Computed values

Formula, System, Method, Remark, Activation barrier from the separately adsorbed reactants [eV]
"Al(CH3)2Cl* + CuCl* → Al(CH3)2Cl2* + Cu* over Al/Cu-terminated η2-CuAl(001), axes labelled so that b < c < a", -, r2SCAN+rVV10//rev-vdW-DF2, the same calculation in rev-vdW-DF2 missed its lab check, 1.03
Langmuir–Hinshelwood step RuF5* + Al* → RuF4* + AlF* on the (0001) surface of Ru precovered with 13.8 Al per nm², slab cell with a surface area of 1.02 nm², optB88-vdW//rev-vdW-DF2, "the same calculation in rev-vdW-DF2 missed its lab check on clean surfaces' barriers; an adsorbed state may be short-lived; it may split as it lands; the surface itself rearranges; the barrier may be too high, as the path starts above the reactants' lowest state; further bonds break past the saddle", 1.12
cyclo[CCHCHCHCHCH]* + O* → cyclo[CCCHCHCHCH]* + OH* on Ir(100), -, r2SCAN+rVV10//rev-vdW-DF2, "the same calculation in rev-vdW-DF2 missed its lab check; the barrier may be too low, as DFT didn't follow the whole path", 0.81
step MoCl5* + SiI3* → MoCl4* + SiClI3* on the Mo/Si-terminated (110) facet of tetragonal MoSi2, -, RPBE//rev-vdW-DF2, -, 1.06
conversion of adsorbed CHCHCHCHCCHCH and adsorbed oxygen into adsorbed CHCHCCHCHCHC and adsorbed OH on Rh(100), -, RPBE//rev-vdW-DF2, -, 0.84
reaction Al(CH3CH(CH2)CH3)2* + ZrCp2Cl2* → Al(CH3CH(CH2)CH3)2Cl* + ZrCp2Cl* on Al-terminated D023-ZrAl3(110), -, r2SCAN+rVV10//rev-vdW-DF2, the same calculation in rev-vdW-DF2 missed its lab check, 0.65
*Ti(CH3)2 + *H → *Ti(CH3) + *CH4 on the mixed Si/Ti-terminated Ti5Si3(0001) surface, -, optB88-vdW//rev-vdW-DF2, "the same calculation in rev-vdW-DF2 missed its lab check; the program warned about an electronic state; only an estimate, as no saddle converged", 1.92
the reaction W(C6H6)* + O* → W(cyclo[CCHCHCHCHCH])* + OH* on W(110), -, RPBE//rev-vdW-DF2, "an adsorbate's ring lies on the surface, and has nearly left its metal; the barrier may be far too high, as the path may not begin at the reactant's lowest pose", 1.51
"hydrogenation of the surface acac ligand to Hacac* by H2O2*, leaving OOH*, on Cu(111)", "Hacac: acetylacetone (enol), acac: acetylacetonate", r2SCAN+rVV10//rev-vdW-DF2, the same calculation in rev-vdW-DF2 missed its lab check; a lower minimum lies just before the saddle; the top lies below the separated reactants or products, -0.12
the reaction TiCpCl3* + Si* → TiCpCl2* + SiCl* on Si-terminated C54-TiSi2(111) precovered with 8.8 Si per nm², 1.82 nm² cell, optB88-vdW//rev-vdW-DF2, the same calculation in rev-vdW-DF2 missed its lab check on clean surfaces' barriers; the saddle has no imaginary mode on a rigid slab; the surface itself rearranges; the search may have missed a lower arrangement of the layer, 1.22
reaction Si3H8* + Cl* → SiH3SiH2SiH2* + HCl* on Si-terminated IrSi(011) (axes b < a < c) precovered with 7.6 Cl per nm², slab cell with a surface area of 1.57 nm², optB88-vdW//rev-vdW-DF2, "the same calculation in rev-vdW-DF2 missed its lab check on clean surfaces' barriers; the layer rearranges into a higher form than its reference, and a lower one may exist", 1.58
the reaction SiF* + H* → HF* + Si* on Pt(111), -, RPBE//rev-vdW-DF2, -, 2.13
reaction Al(CH3CH(CH2)CH3)3Cl* + Cu* → Al(CH3CH(CH2)CH3)2Cl* + Cu(CH3CH(CH2)CH3)* on Al/Cu-terminated θ-CuAl2(101), -, rev-vdW-DF2, "this method missed its lab check; only an estimate, as no saddle converged", 0.56
the reaction RhCl(CO)2* + H* → Rh(CO)2* + HCl* on Al/Rh-terminated RhAl(110) precovered with 11.9 H per nm², 1.01 nm² cell, rev-vdW-DF2, this method missed its lab check on clean surfaces' barriers, 1.26
the reaction NH3* + I* → NH2* + HI* on Al-terminated Ni2Al3(10-11), -, rev-vdW-DF2, "this method missed its lab check; the path's real top is probably higher; only an estimate, as no saddle converged", 2.01
reaction Ni(tmeda)Cl* + Al(CH3)2Cl2* → Ni(tmeda)(CH3)Cl* + Al(CH3)Cl2* on Al-terminated NiAl(100), tmeda: tetramethylethylenediamine, optB88-vdW//rev-vdW-DF2, the same calculation in rev-vdW-DF2 missed its lab check, 1.71